Q: What does scalar-relativistic r²SCAN give for an isolated pair of neutral H and S atoms (lowest electronic state found, spin-unrestricted)?
A: The net number of unpaired spins (0.25 Å apart) is 1, the net number of unpaired spins (0.3 Å apart) is 1, the net number of unpaired spins (0.35 Å apart) is 1, the net number of unpaired spins (0.4 Å apart) is 1, the net number of unpaired spins (0.45 Å apart) is 1 and the net number of unpaired spins (0.5 Å apart) is 1.

Task: estimate the scalar-relativistic Hartree-Fock result for an isolated neutral Sn–Ta atom pair (lowest electronic state found, spin-unrestricted) (remark: unlike r2SCAN's).
Answer: net number of unpaired spins (0.6 Å apart) 3, net number of unpaired spins (1.1 Å apart) 3, net number of unpaired spins (1.8 Å apart) 3, net number of unpaired spins (2 Å apart) 3, net number of unpaired spins (2.2 Å apart) 3 and net number of unpaired spins (2.4 Å apart) 5

Task: estimate the scalar-relativistic MP2 result for an isolated pair of neutral Ni and Bi atoms (lowest electronic state found, spin-unrestricted) (remark: less sure, as one determinant describes the pair poorly; unlike r2SCAN's).
Answer: net number of unpaired spins (2 Å apart) 3

Task: estimate the scalar-relativistic r²SCAN result for an isolated neutral K–Pt atom pair (lowest electronic state found, spin-unrestricted).
Answer: net number of unpaired spins (2.2 Å apart) 1

Q: What does scalar-relativistic r²SCAN give for an isolated neutral Sr–Sb atom pair (lowest electronic state found, spin-unrestricted)?
A: The net number of unpaired spins (0.7 Å apart) is 1, the net number of unpaired spins (0.8 Å apart) is 1, the net number of unpaired spins (0.9 Å apart) is 1, the net number of unpaired spins (1 Å apart) is 1, the net number of unpaired spins (1.1 Å apart) is 1 and the net number of unpaired spins (1.2 Å apart) is 1.

Q: What does scalar-relativistic r²SCAN give for an isolated pair of neutral V and Ba atoms (lowest electronic state found, spin-unrestricted)?
A: The net number of unpaired spins (1.3 Å apart) is 3, the net number of unpaired spins (1.4 Å apart) is 3, the net number of unpaired spins (1.5 Å apart) is 3, the net number of unpaired spins (1.6 Å apart) is 3, the net number of unpaired spins (1.8 Å apart) is 5 and the net number of unpaired spins (2 Å apart) is 5.

Task: estimate the scalar-relativistic PBE0 result for an isolated neutral Tc–I atom pair (lowest electronic state found, spin-unrestricted) (remark: unlike r2SCAN's).
Answer: net number of unpaired spins (1.6 Å apart) 4 and net number of unpaired spins (2.4 Å apart) 4

Q: What does scalar-relativistic r²SCAN give for an isolated neutral Sc–Br atom pair (lowest electronic state found, spin-unrestricted)?
A: The net number of unpaired spins (0.25 Å apart) is 0.00, the net number of unpaired spins (0.3 Å apart) is 0.00, the net number of unpaired spins (0.35 Å apart) is 0.00, the net number of unpaired spins (0.4 Å apart) is 0.00, the net number of unpaired spins (0.45 Å apart) is 0.00 and the net number of unpaired spins (0.5 Å apart) is 0.00.

Task: estimate the scalar-relativistic r²SCAN result for an isolated neutral N–Co atom pair (lowest electronic state found, spin-unrestricted).
Answer: net number of unpaired spins (1 Å apart) 2, net number of unpaired spins (1.1 Å apart) 2, net number of unpaired spins (1.2 Å apart) 2, net number of unpaired spins (1.3 Å apart) 2 and net number of unpaired spins (1.4 Å apart) 4

Q: What does scalar-relativistic r²SCAN give for an isolated neutral Ag–Tl atom pair (lowest electronic state found, spin-unrestricted)?
A: The net number of unpaired spins (0.9 Å apart) is 2, the net number of unpaired spins (1 Å apart) is 2, the net number of unpaired spins (1.1 Å apart) is 2, the net number of unpaired spins (1.2 Å apart) is 2, the net number of unpaired spins (1.3 Å apart) is 2 and the net number of unpaired spins (1.4 Å apart) is 2.

Task: estimate the scalar-relativistic r²SCAN result for an isolated neutral O–Na atom pair (lowest electronic state found, spin-unrestricted).
Answer: net number of unpaired spins (1.4 Å apart) 1, net number of unpaired spins (1.5 Å apart) 1 and net number of unpaired spins (1.6 Å apart) 1

Q: What does scalar-relativistic r²SCAN give for an isolated neutral Na–Sn atom pair (lowest electronic state found, spin-unrestricted)?
A: The net number of unpaired spins (0.25 Å apart) is 1, the net number of unpaired spins (0.3 Å apart) is 1, the net number of unpaired spins (0.35 Å apart) is 1, the net number of unpaired spins (0.4 Å apart) is 1, the net number of unpaired spins (0.45 Å apart) is 1 and the net number of unpaired spins (0.5 Å apart) is 1.